Simulation summary

ordered Ta0.5Nb0.5 (space group R-3m, no. 166)
functional: LDA (VWN)
remark: doubtful: it includes the strain energy of another functional's geometry
ΔE_mix vs. Fd-3m Nb and Fd-3m Ta: -21.06 meV/atom